Simulation summary

compound, symmetry, system, functional, remark, effective mass of electrons [m_0]
C4H12F4O2S2Ge2, P-1, 4.5 GPa, rVV10, -, 1.21
Rb2Ge2Se5, P21/c, at the lattice parameters of K2Ge2Se5, vdW-DF-C09, -, 0.32
LuBiAl2O6, P4/mmm, -, GGA-PBEsol, -, 0.41
Cd4SSe2Te, P-4m2, "+1% uniaxial strain along [001], other dimensions held", r²SCAN, -, 0.10
zirconium titanate (ZrTiO4), Pmmm, "+2.4% strain along the [010] axis, no transverse cell relaxation", r²SCAN, doubtful, 1.12
indium tungsten oxide In6WO12, R-3, at the lattice parameters of Tl6WO12, r²SCAN, -, 0.23
aluminum gallium selenide Al3GaSe6, Cm, "(001) biaxial strain, ε∥ = +3%, ε⊥ = 0", LDA, -, 0.25
Ba2ZnO3, Immm, -, r²SCAN, -, 0.61